Computed values

crystal, space group, functional, result
Lu4Ge3, I-43d, r2SCAN, formation energy from the elements -0.92 eV atom⁻¹
LuMgScTiO6, R-3, r2SCAN, bulk modulus K 181 GPa
CaSnTeO6, P312, r2SCAN+rVV10, bulk modulus K 112 GPa
NiFe2AsTe2, Cmcm, r2SCAN, highest magnetic moment on any atom 2.89 μB; magnetisation μ_0M 0.00 T; absolute value of the spin polarization at E_F 0.00 %; energy by which FM order is favored over the best competing order -91 meV per magnetic atom
hafnium tetrachloride (HfCl4), P2/c, r2SCAN+rVV10, bulk modulus K 14 GPa
AgAuScInO4, P21/m, HSE06, average volume per atom 14.3 A^3/atom
Ti-Fe-Zn compound Ti2FeZn2, I4/mmm, r2SCAN, ρ_calc 6.46 g/cm³; formation energy with respect to competing phases 95 meV atom⁻¹; cohesive energy 3.57 eV atom⁻¹; density of states at the Fermi energy 0.57 per eV per atom
NaAlGeO4, Pna2_1, HSE06, calculated direct gap E_g^dir 5.78 eV; calculated E_g^SOC 5.78 eV
TiTa2O7, C2/c, r2SCAN, formation energy from the elements -3.15 eV atom⁻¹
rubidium gallium antimonide Rb3Ga10Sb7, I4_1md, HSE06, calculated direct gap E_g^dir 0.89 eV; calculated E_g^SOC 0.82 eV
Ba6Sr4La2Cu3O6N6, Fmmm, PBEsol, ρ_calc 5.90 g/cm³; formation energy with respect to competing phases 52 meV atom⁻¹; density of states at the Fermi energy 0.28 per eV per atom
silver mercury tin telluride Ag2HgSnTe4, P-42m, PBEsol, average volume per atom 32.9 A^3/atom
TlMg4In7S16, P2/m, r2SCAN, bulk modulus K 73 GPa
Ni-Sn compound Ni3Sn2, Pnma, r2SCAN, calculated band gap 0.00 eV
Cr4V16AsTe15, Pm, r2SCAN, average volume per atom 21.7 A^3/atom
bismuth oxide Bi24O37, P1, r2SCAN, formation energy from the elements -1.25 eV atom⁻¹